First-principles data

compound & space group & case & functional & remark & electron work function [eV] \\
\hline
Ba8Ca & I4/mmm & (100) surface, 6.4 Å film & PBEsol & - & 2.45 \\
Ag1 Pd2 Sr2 & P4/mbm & (100) facet, 7.4 Å thin film & WC & - & 1.72 \\
CaLa2Zn & P4mm & (110) surface, 12.9 Å film & r2SCAN+SOC & - & 2.82 \\
Al4 Au1 Pd1 Y2 & Amm2 & (010) facet, 10.9 Å thin film & r²SCAN & - & 4.05 \\
Nb3Cr & Fm-3m & (110) surface, 6.7 Å film & PBEsol & - & 4.66 \\
Sc3Ga4Ge2 & P-62m & (10-10) surface, 17.8 Å film & N12 & - & 3.25 \\
Au1 Sc1 Sn1 & - & film, in (10$\bar{1}$0) orientation,, about 8 Å thick, orientation given in the ordered crystal's axes, with silver in place of the outermost gold & mBEEF & - & 4.46 \\
Ba3LaO4 & I4/mmm & (100) surface, 13.4 Å film & HSE06 & - & 2.50 \\
Fe1 Ni2 & P$\bar{6}$2m & (10$\bar{1}$0) facet, 5.9 Å thin film & r²SCAN & - & 4.81 \\
Ti2AlC & R3m & (11-20) surface, 6.1 Å film & r²SCAN & - & 3.15 \\
Al4 Ni1 Pt2 & R$\bar{3}$m & (10$\bar{1}$0) facet, 4.8 Å thin film & HSE06 & - & 4.44 \\
Cu1 In1 Y4 & P2$_{1}$/m & (010) facet, 7.0 Å thin film & PBEsol & - & 2.75 \\
Au3 Sc1 & Pmmn & (100) facet, 9.6 Å thin film & HSE03 & - & 4.46 \\
Au2 N1 Sr4 & I4/mmm & (001) facet, 15.7 Å thin film & r²SCAN & - & 2.54 \\
Bi1 Cu1 & - & In$_\text{Bi}$ (11-fold site) in a sheet, sublattice concentration 1/16 & r2SCAN+SOC & doubtful & 3.86 \\
Au2 Ca1 Zn5 & Immm & (100) facet, 9.5 Å thin film & PBEsol & - & 3.85 \\